First-principles data

reaction AlCl* + H* → Al* + HCl* on Al-terminated γ-TiAl(110) by rev-vdW-DF2 (remark: this method puts whole depositions too far uphill) -> ΔEr (each adsorbed species calculated separately) 2.49 eV
perovskite BaTiO3 with 1 N and 1 F both substituting for O per 8 formula units, lowest-energy config. found, stress = 0, SG Cm, pseudocubic a ≤ b ≤ c by DFT-PBEsol (remark: not checked against measurements; includes local shifts around the defects) -> average a-axis polar displacement of titanium atoms 0.053 Å, b component of the average Ti polar displacement 0.053 Å, average c-axis polar displacement of titanium atoms 0.125 Å
bare TiSi2 (001) substrate (C54 phase), C atom (bonded to 3 H and Al, and to Ti of the surface) of intact adsorbed AlMe2Cl, at a coverage of 0.64/nm² by r2SCAN ΔSCF on r2SCAN+rVV10 geometries (remark: not checked against measurements; the thin slab distorts; the surface is metastable, as it has a lower form; at best metastable, as a reacted form is lower) -> C 1s binding energy shift relative to C bonded to 3 H and Al in gas-phase AlMe2Cl, with the work function of the adsorbate-free surface added -2.00 eV, initial-state part of the C 1s shift (relative to C bonded to 3 H and Al in gaseous AlMe2Cl, after adding the adsorbate-free surface's work function) 0.61 eV, final-state (screening) part of the C 1s shift (relative to C bonded to 3 H and Al in gaseous AlMe2Cl, after adding the adsorbate-free surface's work function) -2.61 eV
gas-phase reaction SiMe3(StBu) → SiMe3(SH) + Me2C=CH2 by transition-state theory on CCSD(T)//PBE0-D3(BJ) (remark: not checked against measurements) -> log10 of the high-pressure-limit unimolecular rate constant k∞ in s⁻¹ at 200 °C -12.4, log10 of the high-pressure-limit unimolecular rate constant k∞ in s⁻¹ at 300 °C -7.8, log10 of the high-pressure-limit unimolecular rate constant k∞ in s⁻¹ at 400 °C -4.5
gas-phase reaction Ga(hfac)3 + H2O → Ga(OH)(hfac)2 + Hhfac, hfac: hexafluoroacetylacetonato by PBE0-D3(BJ) -> magnitude of the imaginary frequency at the transition state 636 cm⁻¹, dTS(O-H), breaking bond 1.210 Å, dTS(Ga-O), breaking bond 2.407 Å, TS O-H bond distance (bond being made) 1.195 Å, TS Ga-O bond distance (bond being made) 1.902 Å
Hf0.5Zr0.5O2 (polar orthorhombic Pca2₁) doped with Gd on 12.5% of the cation sublattice and charge-balanced by vacancies on 3.12% of O sites, (111)-oriented film at 0% biaxial strain, single Hf14Zr14Gd4O62 special quasirandom structure by DFT-PBEsol (remark: not checked against measurements) -> one third of the trace of the static dielectric tensor at fixed strain 25.9, low-frequency dielectric constant along the growth direction at constant strain 25.4, mean optical dielectric constant 5.17, ε11^S (static, a = long axis) 22.0, static dielectric tensor component ε22 at constant strain 26.5, ε33^S (static, polar axis c) 29.3
gas-phase dissociative electron attachment e⁻ + NMe2Pr → (CH3)2NCH2CH2 + CH3⁻, parent molecule: N,N-dimethylpropylamine by CCSD(T)//ωB97X-D3(BJ) (remark: not checked against measurements) -> minimum energy thermochemically required for the reaction at 0 K 3.71 eV
gaseous Y(SH), name: (sulfanyl)yttrium by ωB97X-D3(BJ) -> Y–S distance 2.480 Å
Hf0.5Zr0.5O2 (polar orthorhombic Pca2₁) doped with Gd on 6.25% of the cation sublattice and charge-balanced by vacancies on 1.56% of O sites, (111)-oriented film at 0% biaxial strain, single Hf15Zr15Gd2O63 special quasirandom structure by HSE06 on r2SCAN+rVV10 geometries (remark: not checked against measurements; 4f levels left out) -> computed band gap Eg (counting any defect levels) 4.9 eV
transition state of the gas-phase reaction Ru(dmbd)(CO)2 + SiH3NHSiH3 → RuH(N(SiH3)2)(dmbd)(CO)2, singlet path; second reactant: a molecular model of an imide bridge; surface modeled: silicon nitride; dmbd: 2,3-dimethylbutadiene by ωB97X-D3(BJ) -> imaginary frequency magnitude 1105 cm⁻¹, Hirshfeld fragment charge (first reactant) 0.32 e
rutile-structured TiO2, pseudomorphic (100) film on MoO2, C2 symmetry, referred to the ideal rutile axes by DFT-PBEsol (remark: the same calculation in PBEsol on the r2SCAN+rVV10 structure missed its lab check) -> high-frequency dielectric constant along a 6.48, relative permittivity at optical frequencies for E ∥ b 6.81, cc component of the high-frequency dielectric tensor ε∞ 8.53
bare bixbyite-type Sc2O3(111), reaction Sc(acac)* + Hacac(g) → Sc(acac)2* + H* (on O) at a top Sc atom (originally bonded to 5 O), periodic surface cell, 1.67 nm² in area by rev-vdW-DF2//r2SCAN+rVV10 (remark: not checked against measurements; a state may be metastable) -> reaction energy of the ligand uptake step -1.48 eV
CH2CCH/Ir(211) adsorption system by rev-vdW-DF2 -> net Bader charge of the adsorbate -0.33 e, ΔΦ_ads at an area of 1.09 nm² per adsorbate -0.43 eV, highest adsorbate normal-mode frequency (harmonic approximation) 3090 cm⁻¹
clean TiO2-terminated (001) surface of tetragonal SrTiO3, etch step Cl2(g) → Cl (on 1 O and 1 Ti) + Cl (on 1 Ti) (Cl2 breaking its Cl-Cl bond), periodic surface cell, 1.21 nm² in area by rev-vdW-DF2//r2SCAN+rVV10 (remark: not checked against measurements; a lower path may exist) -> activation energy Ea, referenced to the adsorbed state 0.30 eV, ETS relative to the separated reactants -0.31 eV, reverse activation energy 0.64 eV
diamond cubic Si (Fd-3m), Ag on Si's site next to interstitial H, net spin 1 μB at charge +1 and 2 μB at charge 0 by HISS + one-dimensional multiphonon theory with HSE06 coupling (remark: the spin is unsure; from an extrapolated curve; such values missed their lab check badly, and real capture can be far faster) -> hole capture cross-section σp at 300 K via direct multiphonon emission, defect charge q = 0 before capture 5.6e-15 cm²
capacitor stack at 0 V (film: wurtzite Al0.67Sc0.33N (0001), both electrodes: W-terminated WN (0001)), 8-cation-layer monodomain film, minority cations ordered in zigzag chains, sharp interfaces, NiAs-structure WN electrodes strained to the film lattice by spin-polarized r2SCAN+rVV10 on geometries relaxed without spin (remark: the same calculation in HSE06 missed its lab check) -> n-type SBH (polarization away from the interface) 0.59 eV, n-type Schottky barrier with polarisation pointing towards the interface 1.55 eV, Schottky barrier for holes ΦBp (P away from the contact) 2.76 eV, hole barrier height for polarization directed toward the interface 1.81 eV
zincblende SiGe, Se substituting for Si, an ordered alloy, charge 0, atom: Si with 4 Ge at 2.38 to 2.40 Å, 3.9 Å from the defect by HSE06 ΔSCF on r2SCAN geometries (remark: such values missed their lab check; one k-point can split like atoms by about 0.3 eV; the frozen core may make Si's shifts 10 to 20% too large) -> Si 2p core-level shift (CLS) referenced to the ideal bulk crystal 0.09 eV
SiO2 (amorphous, densified), one N2 molecule, single-cell bottleneck in a ring containing 8 silicon and 8 oxygen atoms, center-to-nearest-atom distance 1.95 Å in the pristine glass, closest approach 2.39 Å between N and O by r2SCAN+rVV10 (remark: the glass is a bond-switching model) -> jump length across the barrier 6.0 Å, largest shift in position of a glass atom from before to after the hop 0.3 Å, saddle-point energy of that single hop relative to its higher-energy endpoint (lower-precision settings) 1.04 eV, Em of that single hop from its lower-energy site (coarser settings) 1.59 eV
amorphous Ta2O5 with 4.7 OH/nm², reaction MoF6 → MoF5* + F* (with one of the surface's O pulled off it and onto the Mo in the product's settled form), 1.27 nm² of surface per supercell by optB88-vdW//r2SCAN+rVV10 (remark: not checked against measurements; one patch of a glass that a learned potential made; the slab has a lower form) -> reaction energy from the separated reactants to the adsorbed products, with the surface annealed -1.78 eV
IGZO (InGaZnO4) (P2/m, #10), Pt substituting for Ga, ordered cations, spin moment of 1 μB in the 0 charge state and 0 μB in the -1 charge state by HISS (remark: such values missed their lab check) -> vertical photoionisation energy for electron release from charge state -1 2.49 eV, classical (Franck-Condon) emission energy for radiative hole capture at charge -1 1.56 eV
an O vacancy with added 2 H near the interface of Al2O3 on Si(001), 0.2 Å into the amorphous Al2O3 from interface 1, the upper (001) face of Si against Al2O3 by DFT-HSE06 (remark: one site in one model; the passivant doesn't stay bonded at the defect; includes a wider rearrangement of the stack; its depth differs with its charge; not checked against measurements) -> binding energy (positive if bound) relative to 2 free H atoms (Fermi level at the VBM of Si) 5.25 eV
isolated neutral Mn–Se atom pair, state: lowest found, energy reference: free atoms by scalar-relativistic CCSD(T) (remark: not checked against measurements) -> interaction energy at a separation of 1.6 Å 5.072 eV, interaction energy at a separation of 1.8 Å 0.059 eV, interaction energy at a separation of 2 Å -1.811 eV
wurtzite GaN with Y on 41.7% of the cation sites, stress-free, one quasi-random Ga28Y20N48 cell, single domain by DFT-PBEsol (remark: not checked against measurements) -> stress-form piezoelectric constant (e33) 2.07 C m⁻², stress-form piezoelectric constant (e31) -0.64 C m⁻², stress-form piezoelectric constant (e15) -0.35 C m⁻², substrate-clamped piezoelectric coefficient (e31,f) -1.99 C m⁻²
reaction Ni(tmeda)Cl2* + H* → Ni(tmeda)Cl* + HCl* on Si-terminated NiSi2(111), tmeda: tetramethylethylenediamine by RPBE//rev-vdW-DF2 (remark: a lower path, on which other bonds change too, may exist; only an estimate, as no saddle converged; further bonds break past the saddle) -> Ea relative to separately adsorbed reactants 0.97 eV
reactant complex of the gas-phase ligand exchange TiCpCl3 + Al(CH3)3 → Ti(CH3)CpCl2 + Al(CH3)2Cl, in the singlet electronic state by r2SCAN-D4//ωB97X-D3(BJ) (remark: not checked against measurements) -> enthalpy relative to the separated reactants at 298 K -35.9 kJ/mol
intermetallic YHg3 (P63/mmc, #194), DFT-r2SCAN optimised crystal structure by DFT-PBEsol -> vF (Fermi-surface average) 7.12 ×10⁵ m/s
amorphous HfO2 with 6.7 OH per nm², surface Hf atom (bonded to 6 O, and to F of the adsorbate; 1.4 Å below the adsorbate-free surface's top heavy atom) beside intact adsorbed hexafluoroacetylacetone (enol), coverage 0.84 per nm² by r2SCAN ΔSCF on r2SCAN+rVV10 geometries (remark: its lab check passed, but had no case like this; one small patch, and a learned potential made the glass; its calibration, in a metal, may not carry over; at best metastable, as a reacted form is lower; a bond of the surface opens; less sure for a transition metal in a compound) -> Hf 4f7/2 core-electron binding energy (CEBE) from the adsorbate-free substrate's vacuum level on a scale anchored to one measured line 21.44 eV
O/m-WO3(001) (bare surface), surface coverage 0.92 /nm² by HSE06-D3//r2SCAN+rVV10 (remark: not checked against measurements) -> Ead (negative values indicate attraction to the surface) -1.49 eV, adsorption energy with respect to 1/2 O2(g) 1.22 eV
zirconium-doped R3m InGaZnO4 with a dopant concentration of 1.4×10²¹ cm⁻³ (11.1% of the indium sites), ordered uncharged dopants in a crystal with separate gallium and zinc layers, r2SCAN-optimized lattice of the undoped material, spin-orbit effects ignored by LAK on r2SCAN geometries (remark: the same calculation in HSE06 missed its lab check) -> c-axis optical effective mass of the undoped host at the same electron density in the rigid-band approximation 0.518 m_e, rigid-band optical mass m*_opt perpendicular to c of the undoped crystal at matched electron density 0.444 m_e
amorphous ternary oxide containing gallium and zinc in a mole ratio of 5 to 1, H atom (neighbours Ga at 1.55 Å (which has 3 O), Zn at 1.98 Å (3 O); nearest O at 2.44 and 2.56 Å; H at 2.29 Å) at an O vacancy holding two H (charge 0; as two H on metals; the missing O was bonded to 2 Ga and 2 Zn; nearest metals Zn at 1.8 Å, Ga at 2.0 Å, Ga at 2.1 Å, Zn at 2.3 Å and Ga at 3.3 Å) by DFT-r2SCAN (remark: such values missed their lab check, which had only other elements; a learned potential made the glass) -> ²H NMR quadrupolar coupling parameter C_Q 0.087 MHz, asymmetry parameter η of the electric field gradient tensor 0.07
TiN (Fm-3m), A step (close-packed, with a square microfacet) on the N-ended (111) surface, unreconstructed, one layer high, from the vicinal (223) surface with terraces 12.0 Å wide, lowest-energy edge termination in PBEsol at midway chemical potentials, whose least coordinated atom is N with 3 neighbours, with 0.33 fewer N atoms per period than the crystal and its terraces would have by DFT-PBEsol (remark: the same calculation in r2SCAN+rVV10 missed its lab check; the unreconstructed terrace may be unstable against steps) -> step-edge formation energy per repeat (Δμ at the centre of the window between the elemental limits) -926 meV, step energy per unit length at chemical potentials midway between the pure-element limits -310.9 meV/Å, E_step per period (Ti-rich, μ_Ti = μ of pure Ti) -1574 meV, E_step per period (N-rich, μ_N = μ of pure N) -278 meV
isolated neutral He–Xe atom pair, unrestricted formalism, lowest electronic state obtained by scalar-relativistic MP2 (remark: less sure, as one determinant describes the pair poorly; unlike r2SCAN's) -> 2M_S at R = 0.125 Å 0.00